Computed values

[LDA] monoclinic P21/c Hf0.5Zr0.5O2 with 12.5% of the cation sites substituted by P and 3.12% left vacant for charge compensation, fully relaxed Zr14Hf13P4O64 supercell, one special quasi-random structure (remark: not checked against measurements): mean optical dielectric constant = 4.85
[r2SCAN] amorphous Ga2O3, Ga atom (bonded to 4 O; 2.41 Å from the defect) at interstitial H (charge -1; as a hydroxyl; nearest metals Ga at 2.4 Å, Ga at 2.6 Å, Ga at 2.7 Å, Ga at 2.8 Å and Ga at 2.9 Å) (remark: not checked against measurements; a learned potential made the glass; metals trap two of the electrons, and in HSE06 such forms are almost never as stable as charge +1; includes a lasting rearrangement of the glass; without the cell's charged background, about 0.2 eV higher per unit of positive charge; with the core hole its sign may differ): initial-state Ga 1s core-level binding energy shift relative to the Ga average in the defect-free film = -0.17 eV, defect-induced initial-state shift in the Ga 1s binding energy of the same atom = -0.53 eV
[harmonic transition-state theory on r2SCAN+rVV10//rev-vdW-DF2] CH3C(C)C(C)CH3(ads) → CH3C(C)CCH3(ads) + C(ads) on Ru(0001) (remark: the same calculation in rev-vdW-DF2 missed its lab check on barriers): lg(k_fwd/s⁻¹) at 200 °C = 0.0, lg(k_fwd/s⁻¹) at 300 °C = 2.3, lg(k_fwd/s⁻¹) at 400 °C = 3.9, 300 °C reverse rate constant per site at unit coverages, log10(k/s⁻¹) = 3.2
[HSE06 on r2SCAN geometries] amorphous InGaZnO4, O atom (bonded to 1 In, 1 Ga and 2 Zn at 1.85 to 2.35 Å), defect-free, quenched sample 3 (remark: such values missed their lab check; a learned potential made the glass): ¹⁷O NMR quadrupolar coupling parameter C_Q = -2.97 MHz
[LAK on r2SCAN geometries] amorphous In-Ga-O with In:Ga = 1:1, O atom (bonded to 1 In and 2 Ga; 3.72 Å from the defect) at an O vacancy (charge +2; the missing O was bonded to 2 In and 1 Ga; nearest metals In at 2.1 Å, Ga at 2.5 Å, In at 2.6 Å, In at 3.2 Å and In at 3.3 Å) (remark: such values missed their lab check; a learned potential made the glass; includes a lasting rearrangement of the glass): ¹⁷O NMR quadrupolar coupling parameter C_Q = 4.92 MHz
[scalar-relativistic CCSD(T)] chlorine–iron neutral-atom pair in isolation, pair energy minus the sum of the isolated-atom energies, lowest state found (remark: not checked against measurements): interatomic potential energy U(r) at r = 0.5 Å = 863.3 eV, interatomic potential energy U(r) at r = 0.6 Å = 500.7 eV, interatomic potential energy U(r) at r = 0.7 Å = 284.5 eV, interatomic potential energy U(r) at r = 0.8 Å = 161.3 eV, interatomic potential energy U(r) at r = 0.9 Å = 96.29 eV, interatomic potential energy U(r) at r = 1 Å = 60.99 eV
[r2SCAN+rVV10//rev-vdW-DF2] CF2O adsorbed on the Rh(111) surface (remark: the same calculation in rev-vdW-DF2 missed its lab check; the slab's lower magnetic state isn't used): binding energy to the surface (negative if bound) = -0.88 eV, formation energy w.r.t. H2O(g) + CH4(g) + HF(g) + H2(g) = 2.12 eV
[r2SCAN+rVV10] SiO2(101) (α-cristobalite) with a trimethylsilyl (TMS) coverage of 2.4 nm⁻², bound through O, and an OH coverage of 2.4 nm⁻², etch step (*O)Si(CH3)3 + HF(g) + H2O(g) → *OH + H2O(g) + SiF(CH3)3(g) (HF breaking the last Si-O back bond, with H2O as the proton's relay), simulation cell with a 1.63 nm² cross-section parallel to the surface: O-H distance of the newly formed bond in the product = 0.96 angstrom
[ωB97X-D3(BJ)] oxygen atom transfer between RhCl(CO) and N2O to give RhOCl(CO) and N2 in the gas phase: Hirshfeld charge q_Rh in reactant 1 = 0.40 e, bond distance d(N–O) (reactant 2, reacting bond) = 1.18 angstrom, Mayer bond order in reactant 2 of the N–O bond involved in the reaction = 1.74, Hirshfeld atomic charge of N at the reaction center in reactant 2 = 0.22 e
[r2SCAN + T-matrix and Boltzmann transport] diamond cubic silicon, tungsten interstitial (W_i), 1 × 10²⁰ neutral defects per cubic centimeter (remark: this method missed its lab check): mode-averaged phonon-defect scattering rate at ν = 1 THz = 1.3 ns⁻¹, mode-averaged phonon-defect scattering rate at ν = 1.5 THz = 8.9 ns⁻¹, mode-averaged phonon-defect scattering rate at ν = 2 THz = 42 ns⁻¹, mode-averaged phonon-defect scattering rate at ν = 3 THz = 290 ns⁻¹, mode-averaged phonon-defect scattering rate at ν = 4 THz = 230 ns⁻¹, mode-averaged phonon-defect scattering rate at ν = 6 THz = 200 ns⁻¹
[PBEsol] polar orthorhombic ZrO2 (space group 29) with cation-site Mg at 3.12% and compensating O vacancies on 1.56% of the O sublattice, (111) film with εxx = εyy = +1% in the film plane, one Zr31MgO63 SQS supercell, homogeneous reversal, former spacer layers carrying the polarization afterwards and former polar layers acting as spacers (remark: not checked against measurements): energy barrier to polarisation reversal, ΔEb = 37.5 meV per formula unit, ΔE between final and initial polarization states, E_final − E_initial, with dopants kept on their original sites = 16.6 meV per formula unit, Psp (half the switching charge along c) = 47.9 μC/cm2
[ωB97M-V//r2SCAN+rVV10] HF/In0.5Ga0.5As(110), clean surface, adsorbed without dissociation, 0.69/nm² (remark: the same calculation in r2SCAN+rVV10 missed its lab check; the alloy is an ordered stand-in): ΔE_ads (negative means binding) = -0.56 eV
[r2SCAN] corundum (aluminium oxide), carbon replacing aluminum (CAl), charge +3, C1 but nearly C3 symmetry, local vibrational mode: the 3rd highest of 3, mostly of atoms other than the defect's C (remark: its lab check passed, but had no case like this): harmonic wavenumber = 1046 1/cm
[PBE0-D3(BJ)] gaseous La(iPr-amd)3, iPr-amd: N,N'-diisopropylacetamidinato: dipole moment μ = 1.03 D, energy of the highest-lying occupied molecular orbital = -5.43 eV, theoretical E_gap (HOMO-LUMO) = 5.13 eV, zero-point vibrational energy = 1917.7 kJ mol⁻¹, standard molar entropy at 298 K = 1006 J/(mol K), strongest IR band position (harmonic) = 1568 1/cm
[LAK on r2SCAN geometries] F-43m SiGe containing 2.2×10²⁰ cm⁻³ of Bi_Ge defects (0.926% of Ge sites), ordered alloy, periodically repeated neutral dopants, lattice constants fixed at the undoped r2SCAN values, no SOC (remark: not checked against measurements): root-mean-square matrix element for electron scattering by dopants, multiplied by the cell volume, at wavevector transfer 0.38 Å⁻¹ and 0.00 eV from the band edge = 110 eV Å³
[r2SCAN] Si on W sites at the (211) twin boundary in C11b WSi2, on an W site 1.1 Å from the boundary plane, one antisite atom per 0.85 nm² (remark: not checked against measurements): solute binding energy relative to a substitutional site in bulk WSi2, negative if bound = -2.57 eV
[harmonic transition-state theory on optB88-vdW//rev-vdW-DF2] dissociation of adsorbed B2 into 2 adsorbed B atoms on Co/Si-terminated CoSi(100) (remark: the same calculation in rev-vdW-DF2 missed its lab check on barriers; the surface itself rearranges; the saddle has no imaginary mode on a rigid slab; a lower path, on which other bonds change too, may exist; the barrier may be far too high, as the path may not begin at the reactant's lowest pose): lg(k_fwd/s⁻¹) at 200 °C = -9.1, lg(k_fwd/s⁻¹) at 300 °C = -5.2, lg(k_fwd/s⁻¹) at 400 °C = -2.5
[harmonic transition-state theory on r2SCAN+rVV10//rev-vdW-DF2] formation of Rh(CO)2* and SiH3Cl* from RhCl(CO)2* and SiH3* on the Si-terminated (011) facet of MnP-type RhSi (b < a < c setting) (remark: the same calculation in rev-vdW-DF2 missed its lab check on barriers; further bonds break past the saddle): log10 of the forward reaction rate per site in s⁻¹ at unit coverages and 200 °C = 3.4, log10 of the forward reaction rate per site in s⁻¹ at unit coverages and 300 °C = 5.1, log10 of the forward reaction rate per site in s⁻¹ at unit coverages and 400 °C = 6.4, 300 °C reverse rate constant per site at unit coverages, log10(k/s⁻¹) = 8.9
[r2SCAN+rVV10] amorphous HfO2 surface with an OH density of 6.7 nm⁻², reaction C2H3O2* + H2 → AcOH + H* at a full inhibitor layer of acetic acid (bound by AcOH + OH* → C2H3O2* + H2O; 6.7 per nm²), cell footprint 1.19 nm² (remark: this method missed its lab check on layers' densities and losses; one patch of a glass that a learned potential made): ΔE, separated reactants → adsorbed products = 1.87 eV, E(separated products) − E(separated reactants) = 2.56 eV, reaction energy for desorption of the gaseous product = 0.69 eV
[LDA] two-dimensional α-type In2Se3 monolayer, biaxially strained by -1%, homogeneous polarization reversal with the lattice clamped (remark: not checked against measurements; rough): barrier out of a deeper well on the path = 74 meV per 5-atom cell
[r2SCAN] tungsten (W) in Im-3m, No. 229, unsupported (110) film with a thickness of 0.67 nm, made, 3 ML thick: relaxed interlayer distance between layers 1 and 2 from the top = 2.172 angstrom, relaxed interlayer distance between layers 2 and 3 from the top = 2.172 angstrom
[HSE06 on r2SCAN geometries] amorphous indium gallium zinc oxide with an atomic ratio of In:Ga:Zn = 1:4:1, O atom (bonded to 2 In and 1 Ga; 3.64 Å from the defect) at interstitial H (charge -1; as H on metal; nearest metals Ga at 1.5 Å, Zn at 1.7 Å, Ga at 2.9 Å, Ga at 3.3 Å and Ga at 3.4 Å) (remark: such values missed their lab check; a learned potential made the glass; usually not the lowest form at this charge): ¹⁷O NMR quadrupolar coupling parameter C_Q = 5.03 MHz
[RPBE//r2SCAN+rVV10] otherwise H-covered Si(001)-2×1, with its top three layers of Ge, reaction Cl* + H* → HCl(g) (recombinative desorption) at neighbouring atoms of two dimers in one row (Ge-Cl and Ge-H), cell cross-section 2.36 nm² parallel to the surface (remark: r2SCAN+rVV10 missed its lab check on barriers; the saddle may be that of another motion): energy barrier = 1.60 eV, Ea,rev (from adsorbed products) = 0.16 eV, overall energy barrier including desorption (largest rise from any state to a later one) = 1.63 eV
[CCSD(T)//ωB97X-D3(BJ)] dissociative electron attachment to gas-phase HfHF yielding HfF⁻ + H (remark: not checked against measurements): reaction threshold energy from thermochemistry at 0 K = 2.52 eV